| Formula | Method | Remark | Result |
|---|---|---|---|
| O/Ta(110) at -2% strain | HSE06 (our DFT code, free layers: 2, k points: 16, layers: 4) | - | O adsorption energy at 1/4 ML -4.99 eV; change in work function at 1/4 ML -0.51 eV |
| Sn for Si in plane 3 (site 1, with 4 Si as neighbours) at a contact of amorphous Ti0.50Si0.50 on Si, sample 14 | HSE06 with spin–orbit coupling | the film changed | segregation energy from the bulk -0.25 eV; shift of the electron barrier -0.015 eV |
| Sn-for-Si substitution in layer 4 of a-Ti0.33(Si,Ge)0.67/Si0.5Ge0.5 interface sample 4 (site 1, NN: 1 Ge + 3 Si) | r²SCAN (our DFT code, on VASP's structure) | - | segregation energy from the bulk -0.06 eV; shift of the electron barrier 0.013 eV |
| O adsorbed on a Fe/Co/Fe(110) sandwich structure strained by +8% | BEEF-vdW (Quantum ESPRESSO, free layers: 2, k points: 12, layers: 4) | a layer is far from its own lattice | O adsorption energy at 1/4 ML -3.37 eV |
| S hopping along O-Si⁴⁺-S(for O) in amorphous SiO2, model E (around 70: Si-O-Si 129° and 126°) | HSE06 | - | migration barrier 1.59 eV |
| O2 on Ru_ML/Re(0001) (θ_O = 1/4 ML) | BEEF-vdW (VASP, free layers: 2, k points: 12, layers: 6, spin orbit: False) | - | O2 dissociation barrier 0.00 eV; O2 dissociative adsorption energy -3.76 eV; work function before O2 arrives 5.19 eV |
| elementary hydrogen diffusion step via P–Si⁴⁺–O around site 31 of the amorphous SiO2 network (model E, substitutional P at one O position, 120° and 120° Si–O–Si angles) | r²SCAN (VASP, relaxed, force limit: 0.02, test path: True) | - | migration barrier 2.49 eV |
| B-for-Si substitution in layer 2 of a-Ti0.50Si0.50/Si interface sample 16 (site 2, NN: 1 Ti + 3 Si) | r²SCAN (VASP, relaxed, k points: 4) | - | segregation energy from the bulk -0.48 eV; shift of the electron barrier 0.126 eV; volume added by the dopant -13.0 Å³ |
| Si migration along the Si²⁺–O–Si³⁺ path at the Si(110)/SiO2 interface under -0.1% strain (model D, across-type path 12, Si–O–Si angle 134°) | HSE06 (CP2K, on a learned potential's structure, auxiliary basis: admm-tz2p) | - | migration barrier 1.23 eV |
| the insertion of SiHCl into Cl2HSi-Cl | MP2 (PySCF, basis: jun-cc-pV(Q+d)Z) | - | binding energy of the complex 21.56 kJ/mol |
| P_Si at the a-Ti0.33Si0.67/Si contact (plane 3, site 1, 4 Si neighbours, sample 2) | HSE06 with spin–orbit coupling | - | segregation energy from the bulk -0.83 eV; shift of the electron barrier -0.624 eV |
| a (21-30) grain boundary in Ru with O for its roomy atom | r²SCAN | - | excess volume 0.863 Å; specific resistance 0.697 fΩ m² |
| As_Si at the a-Ti0.33Si0.67/Si contact (plane 3, site 1, 4 Si neighbours, sample 2) | HSE06 with spin–orbit coupling | - | segregation energy from the bulk -0.75 eV; shift of the electron barrier -0.624 eV |
| Σ9(114) Rh GB co-doped with P and B at interstitial positions 2 and 3, respectively, and another B replacing the Rh atom with the small local volume | r²SCAN (CP2K, on a learned potential's structure, mesh ang: 28, transmission mesh ang: 130) | - | specific resistance 0.732 fΩ m² |
| Sn-for-Si substitution in layer 1 of a-Mo0.33Si0.67/Si interface sample 2 (site 1, NN: 1 Mo + 4 Si) | HSE06 with spin–orbit coupling | - | segregation energy from the bulk -0.27 eV; shift of the electron barrier 0.07 eV |
| SiHCl + ClH2Si–Cl insertion reaction | CCSD(T) at the basis limit | - | binding energy of the complex 19.04 kJ/mol; insertion barrier 2.76 kJ/mol; reaction energy -180.34 kJ/mol |
| CF2 insertion step at the H3Si–SiH3 bond | CCSD(T) at the basis limit | - | insertion barrier 59.94 kJ/mol; reaction energy -191.73 kJ/mol |
| Si⁰→Si¹⁺→O hop of boron at the (001)-oriented Si/SiO2 interface (structural model A, entry no. 29, Si–Si = 2.37 Å, Si–O–Si = 141°) with -1.2% applied strain | HSE06 (VASP, on relaxed structures, arrangements: 3) | - | formation energy relative to the atom in crystalline Si 2.70 eV |
| Σ17(410) Cu GB with C_i at site 3 | LDA (SIESTA, on a learned potential's structure, single-ζ) | - | specific resistance 0.526 fΩ m² |
| O/Rh(111) at +3% strain | r²SCAN (our DFT code, four layers) | - | O adsorption energy at 1/4 ML -2.25 eV; change in work function at 1/4 ML 0.37 eV |
| oxygen chemisorbed on a one-atom-thick aluminum overlayer on the (111) face of rhodium at +0.7 percent strain | PET-MAD (a learned potential) | - | O adsorption energy at 1/4 ML -5.12 eV; O adsorption energy from 1/4 to 1/2 ML -5.62 eV; O adsorption energy from 1/2 to 1 ML -6.08 eV; upright O vibration at 1/4 ML 473 cm⁻¹ |
| Sb_Si at the a-Mo0.33Si0.67/Si contact (plane 2, site 1, 4 Si neighbours, sample 4) | r²SCAN (VASP, relaxed, cells: 2, spin orbit: False) | - | segregation energy from the bulk -0.7 eV; shift of the electron barrier -0.324 eV; volume added by the dopant 8.31 Å³ |
| chemisorbed oxygen on Ru(0001) dosed at 350 K with 3 L of O2 | BEEF-vdW (VASP) | - | adsorption energy of the last O atoms -2.12 eV; mean O adsorption energy -2.44 eV |
| Si hopping along Al(for Si⁰)-Si¹⁺-O at a Si(110)/SiO2 interface, model E (entry 58: Si-Si 2.35 Å, Si-O-Si 147°) | HSE06 | - | migration barrier 1.76 eV |